Calculated properties

beta-SiC, B–Al defect pair (BSi–AlSi), 3C polytype, charge -1, spin 1/2, about Cs symmetry, nucleus: C with 1 B at 1.86 Å and 3 Si at 1.88 to 1.89 Å, 2.74 Å from the atom with the most spin by r2SCAN on HSE06 geometries => Voronoi atomic spin population ρ 0.148 electrons
baddeleyite-type HfO2, vacancy–Ba defect pair (VO–BaHf), charge -3, spin 1/2, on the O site with 3 Hf at a mean 2.08 Å, about C1 symmetry, nucleus: Hf with 6 O at 2.02 to 2.32 Å, 3.25 Å from the atom with the most spin by r2SCAN on HSE06 geometries => Voronoi atomic spin population ρ 0.044 electrons